PBEsol+U run on Ba2FePbO6 (space group Fm-3m), at 3 GPa (remark: not the ground state) finished: DOS near E_F (about ±0.2 eV) = 0.139 states/eV per atom, electron spin polarization in an energy window around E_F = 94.82 %, maximum site-projected spin moment = 3.692 μB
LDA run on PdGeTe4 (space group P2/m) finished: DOS near E_F (about ±0.2 eV) = 0.537 states/eV per atom
GGA-PBEsol run on Ag2CdSiSe2Te2 (space group Fmm2), +2% biaxial strain in the (001) plane, other dimensions held finished: DOS near E_F (about ±0.2 eV) = 0.055 states/eV per atom, E_strain = 7.030 meV atom⁻¹, mean in-plane stress σ_∥ (positive = tensile) = 2.013 GPa
LAK run on Ca2Ti2O5 (space group P4/mmm), on the lattice of Sr2Ti2O5 finished: DOS near E_F (about ±0.2 eV) = 0.258 states/eV per atom